DFT results

F-43m 3C-SiC with B impurities filling 3.12% of the Si sites (N_B = 1.5×10²¹ cm⁻³) (periodic array of neutral dopants, at the undoped r2SCAN lattice, no spin-orbit coupling) was studied in TASK on r²SCAN geometries (remark: not checked against measurements), where its ΔE_VBM (doped minus undoped, host cores aligned) equals 0.158 eV, its VBM spectral weight equals 98 %, its fraction of the valence band edge state on boron equals 1.3 %, its EC(doped) − EC(undoped) with the host cores aligned equals 0.135 eV, its band-unfolding weight of the CBM state equals 100 % and its B contribution to the conduction band minimum equals 0.4 %.
Within ωB97M-V//ωB97X-D3(BJ), dissociative electron attachment to gas-phase CrO2Cl(NH2) forming NH2⁻ and CrO2Cl (remark: not checked against measurements; unsure, as CCSD(T) disagrees; the double hybrid and the other functionals disagree) is found to have a minimum energy thermochemically required for the reaction at 0 K of 2.03 eV.
a TiO2/ZrO2 superlattice (anatase structure, (100) orientation) (2 and 1 cation planes in turn, stress-free, space group C2/m, the ideal anatase cell's axes) was studied in DFT (LDA) (remark: the same calculation in r2SCAN+rVV10 missed its lab check), where its frequency of the soft mode polarized along a equals 172 cm-1, its soft-mode frequency (E ∥ b) equals 212 cm-1, its soft TO mode frequency for E ∥ c equals 301 cm-1, its fraction of the a-axis ionic permittivity due to the soft mode equals 0.10, its soft-mode fraction of the ionic dielectric tensor component ε_ion,bb equals 0.75 and its soft-mode fraction of the ionic dielectric constant along c equals 0.61.
Within hybrid DFT (HSE06), a Ga dangling bond (backed by three N) with added O near the interface of SiO2 on the polar faces of GaN (0.6 Å into the GaN from interface 1, the Ga face, (0001), of GaN against SiO2) (remark: one site in one model; the site was built around H, so may be tight; a lower structure may be missing; the passivant also bonds to other atoms; not checked against measurements) is found to have a binding energy Eb referenced to an isolated O atom, positive for a bound state, with the defect charge unchanged at 0 of 4.07 eV, a binding energy Eb referenced to an isolated O atom, positive for a bound state, with the defect charge unchanged at -1 of 6.68 eV, a binding energy with respect to free atomic oxygen for a mid-gap Fermi level in GaN (positive means favourable) of 3.39 eV and an E_bind(O) (isolated-atom reference, exothermic positive, EF = E_CBM of GaN) of 6.32 eV.
the formation of the CF3⁺/O2⁻ ion pair in electron collisions with free CF3OO molecules (parent molecule: trifluoromethylperoxyl radical) was studied in ωB97M-V//ωB97X-D3(BJ) (remark: not checked against measurements), where its minimum energy thermochemically required for the reaction at 0 K equals 10.24 eV.
Within harmonic transition-state theory on optB88-vdW//rev-vdW-DF2, the reaction CF3C(O)2CHC(CF3)O* → hfac* + O* on Cu(111) (hfac: hexafluoroacetylacetonate) (remark: the same calculation in rev-vdW-DF2 missed its lab check on barriers) is found to have a log10 of the forward rate constant in s⁻¹ at 200 °C of 10.0, a log10 of the forward rate constant in s⁻¹ at 300 °C of 10.6, a log10 of the forward rate constant in s⁻¹ at 400 °C of 11.1 and a log₁₀(k_−1/s⁻¹), reverse step, per site with θ = 1 for each reacting adsorbate, T = 300 °C of 9.9.
Within r²SCAN+rVV10, a C atom (bonded to H, C and N; one of 2 alike) of intact adsorbed imidazole on Cl-terminated Si(100)-(2×1) (one Cl per dimer atom) (coverage 0.85 per nm²) (remark: a bond of the surface opens) is found to have a C-H bond distance of 1.08 angstrom, a bonded C–C distance of 1.36 angstrom, a C-N bond distance of 1.39 angstrom and a Δz above the uppermost heavy atom of the adsorbate-free surface of 0.9 angstrom.
Within r²SCAN on r²SCAN+rVV10 geometries, a C atom (bonded to O and 3 C; one of 4 alike) of gaseous tetrakis(tert-butoxo)hafnium (Hf(OtBu)4) (isolated molecule) is found to have an initial-state Bader charge of C (no core hole) of 0.60 e and a Q_Bader of C (final state, incl. core-hole charge) of -0.49 e.
Within ωB97M-V//ωB97X-D3(BJ), the gas-phase dissociation CF3CHF → CF3 + CHF (parent molecule: 1,2,2,2-tetrafluoroethyl radical) (remark: not checked against measurements) is found to have a bond cleavage energy at 0 K of 3.88 eV.
Within ωB97M-V//ωB97X-D3(BJ), the gas-phase dissociative ionization e⁻ + MoCp(allyl)(CO)2 → Mo(allyl)(CO)2⁺ + Cp + 2 e⁻ (remark: not checked against measurements) is found to have a minimum energy thermochemically required for the reaction at 0 K of 11.46 eV.
ZrO2 (polar orthorhombic Pca2₁) doped with Ba on 3.12% of the cation sublattice and charge-balanced by vacancies on 1.56% of O sites ((001) film at +1% biaxial strain, one quasi-random Zr31BaO63 cell) was studied in DFT (LDA) (remark: not checked against measurements), where its unit-cell parameter a equals 5.284 angstrom, its cell parameter b equals 5.067 angstrom and its unit-cell parameter c equals 5.022 angstrom.
An O atom (bonded to 2 Ga and 1 Zn; to 2 Ga and 2 Zn without the defect; 2.38 Å from the defect) at interstitial H (charge +1; as a hydroxyl; nearest metals Ga at 2.5 Å, Ga at 2.5 Å, Zn at 2.5 Å, Zn at 2.5 Å and Ga at 2.6 Å) in amorphous Ga-Zn oxide (Ga:Zn = 5:1) was studied in HSE06 on r²SCAN geometries (remark: such values missed their lab check; a learned potential made the glass; includes a lasting rearrangement of the glass; the sign means little, as η is near 1), where its C_Q(¹⁷O) equals -4.30 MHz.
Within PBE0-D3(BJ)//ωB97X-D3(BJ), the gas-phase dissociation GeMe(NMe2) → Ge(NMe2) + CH3 (remark: not checked against measurements) is found to have a bond cleavage energy at 0 K of 2.64 eV.
a shorted capacitor of polar (Pca21) Hf0.5Zr0.5O2 (001) on Ti-ended TiN(111) and under W(110) (8 cation planes thick, ordered alloy, rock-salt TiN and bcc W strained to fit the film, abrupt single-domain model, polarization counted from cubic fluorite) was studied in PBEsol on r²SCAN+rVV10 geometries (remark: not checked against measurements; such voltages were far off in lab checks, mostly with the wrong sign), where its built-in voltage Vbi (top minus bottom electron barrier, D = 0) equals 0.70 V.
Within PBE0-D3(BJ), gaseous LaPh3 is found to have an electric dipole moment of 2.36 D, a HOMO level of -6.29 eV, a computed HOMO/LUMO gap, ΔEH-L of 4.77 eV, a zero-point vibrational correction of 700.2 kJ mol⁻¹, a standard-state entropy at 298 K of 599 J/(mol K) and a harmonic ν̃ of the most intense IR band of 229 cm-1.
the aqueous cleavage of the Si-O bond of Si(C3H7)(OH)2-OSiH3 (a cluster model of a low-k film or a silane's monolayer) by water (3 further explicit waters, in pure water, associative path) was studied in PBE0-D3(BJ)/SMD//B3LYP-D4 (remark: this method missed its lab check; the change with temperature is unreliable), where its log10 of the reaction rate per bond in 1/s from the Eyring equation for pure water at 80 °C equals -5.1 and its log10 of the reaction rate per bond in 1/s from the Eyring equation for pure water at 160 °C equals -3.6.